First-principles data

| formula | case | theory | remark | result |
|---|---|---|---|---|
| clean RuAl(110) surface | Mg atom (bonded to 2 C, and to 2 Ru and 2 Al of the surface) of intact adsorbed MgCp2, areal coverage of 1.00 per square nanometer | RPBE ΔSCF on r2SCAN+rVV10 geometries | not checked against measurements; partly dissociated, with a bond stretched by over 18%; at best metastable, as a reacted form is lower | core-level Mg 2p3/2 binding-energy shift (relative to Mg bonded to 10 C in gaseous MgCp2, after adding the adsorbate-free surface's work function) -2.08 eV |
| clean MgO(100) surface | surface Mg atom (bonded to 5 O, and to F of the adsorbate; level with the adsorbate-free surface's top heavy atom) beside intact adsorbed hexafluoroacetylacetone (enol), areal coverage of 0.71 per square nanometer | PBEsol ΔSCF on r2SCAN+rVV10 geometries | its lab check passed, but had no case like this; at best metastable, as a reacted form is lower; a bond of the surface opens | XPS chemical shift of Mg 2p3/2 from the substrate component 0.98 eV |